DFT results

When δ-Ni₂Si is calculated with LDA, the volumetric mass density is 7.80 g cm⁻³, the formation energy with respect to competing phases is -47 meV atom⁻¹ and the DOS at EF is 0.48 per eV per atom. As measured, it has a density of 7.4 g/cm³ (orthorhombic, 298 K).
We ran r²SCAN on LiCu₃TiTe₄ [P-43m, #215] and found that its compression modulus is 41 GPa.
When hydrogen at an interstitial site (Hᵢ) in AgSbSe [Pnma, #62] is calculated with the study of a defect in DD-RSH-CAM (in r2SCAN+rVV10's lattice), the formation energy of interstitial H⁺ with the Fermi level at the valence band maximum (DD-RSH-CAM, H₂ gas reference) is 1.38 eV.
When ordered Ga₀.₂Al₀.₈Sb [Imm2, #44] is calculated with r2SCAN+rVV10, the static relative permittivity εr screening a point charge is 12.2.
When Na₂Mg(SO₃)₂·2H₂O [P-1, #2] (scheme: MBD-FI, parts: layers) is calculated with HSE06 without dispersion (on r2SCAN+rVV10's structures), the HSE06 exfoliation energy without dispersion correction is 18.8 meV/Å^2.
We ran a search for surface states (r2SCAN) on ZnBeGe₂N₄ [I-4, #82] (remark: may differ on a face or cut of like energy) and found that its calculated surface electronic gap from a semilocal exchange-correlation functional is 2.21 eV.
We ran G₀W₀@r2SCAN (with r2SCAN's spin-orbit coupling added) on 2H-SnS2 [P-3m1] and found that its calculated G₀W₀+SOC gap difference Eg(direct) − Eg(fundamental) is 0.40 eV.
When the ErIrSn (10-11) surface [P-62m, #189] is calculated with r²SCAN, the specific surface energy is 1.40 J/m².
When the (221) surface of Li3Pd5 [Cmmm] is calculated with BEEF-vdW, on RPBE's structures, the H adsorption energy (BEEF-vdW) is -0.33 eV, the S adsorption energy (BEEF-vdW) is -1.53 eV and the E_ads(H) − E_ads(S) (BEEF-vdW) is 1.20 eV.
When the Zr₃OsO (130) surface [Cmcm, #63] is calculated with r²SCAN, the work function Φ is 3.88 eV.
We ran r²SCAN on the Y₂Rh₃Ge (20-25) surface [R-3m, #166] and found that its specific surface energy is 1.59 J/m².
We ran r2SCAN+rVV10 on the K₂ZnSiTe₄ (110) surface [I-42m, #121] and found that its ionisation energy is 3.25 eV.
We ran r²SCAN on the Zr₄CuO₂ (010) surface [Cmcm, #63] (slab: large) and found that its r2SCAN-calculated fluorine adsorption energy ΔE_F is -3.316 eV.
When Ba₂BiInS₅ [Cmc2₁, #36] is calculated with HSE06, the calculated lowest direct bandgap is 2.76 eV and the calculated Eg^SOC is 2.05 eV. Measurements on it find a band gap of 1.55 eV.
We ran r²SCAN on LaTh₃₁ [Pm-3m, #221] and found that its E_form is 0.01 eV/atom.
We ran r²SCAN on LiScO2 [I41/amd] and found that its calculated lowest direct bandgap is 4.54 eV.
We ran r²SCAN on Pd₈SbAs₂ [C2/m, #12] and found that its cell volume per atom is 15.9 Å3/atom.
We ran r²SCAN on La₄Ti₅Te₃O₂₄ [P1, #1] and found that its compression modulus is 112 GPa.
When Cs₂CaCl₄ [I4/mmm, #139] is calculated with HSE06, the calculated band-gap energy is 6.52 eV.
When MnGe [P4/mmm, #123] is calculated with r²SCAN, the volumetric mass density is 6.95 g cm⁻³, the formation energy with respect to competing phases is 128 meV atom⁻¹, the energy of cohesion is 3.58 eV/atom and the DOS at EF is 0.56 per eV per atom.
We ran GGA-PBEsol on the Nb₃NiSi₃ (20-1) surface [C2/m, #12] (spin-paired calculation) and found that its specific surface energy is 2.21 J/m².
When the monoclinic ZnAs₂ (110) surface is calculated with r²SCAN, the specific surface energy is 0.45 J/m².
We ran r²SCAN on the BiAsS₃ (100) surface [Pnma, #62] and found that its specific surface energy is 0.16 J/m².
When phosphorus replacing tellurium (P_Te) in B8 MgTe is calculated with the study of a defect (r2SCAN+rVV10, against HSE06's band edges), the defect formation enthalpy at mid-gap EF under the growth conditions most favourable to the defect is 0.64 eV.